First-principles data

Formula; Space group; System; Method; Remark; Result; measured
LuScNi2Sb2; R3m; -; PBE; doubtful: the gap is so narrow that the bands may be inverted; direction-averaged hole mass mh (harmonic mean) 0.301 m_0; -
zinc-blende AlAs; F-43m; (110) surface, 8.1 Å film; r2SCAN; -; IP 5.7 eV; AlAs (F-43m): ionisation energy = 6 eV